Calculated properties

Calculations on AuPd in P3m1 with r2SCAN+SOC yield a volume per atom of 16.2 Å3/atom.
Calculations on ScBiSbInO<sub>6</sub> in R3, no. 146 with HSE06 (remark: doubtful: it includes the strain energy of another functional's geometry) yield a formation energy referenced to the R3 phases of ScBi<sub>2</sub>InO<sub>6</sub> and ScSb<sub>2</sub>InO<sub>6</sub> of 13.86 meV/atom.
With LDA, we obtain for LaGaIn2O6 in R-3 a volume per atom of 13.9 Å3/atom.
Calculations on SnNbTiHf in P4mm, no. 99 with HSE06 yield a ΔE<sub>f</sub> of -0.29 eV/atom.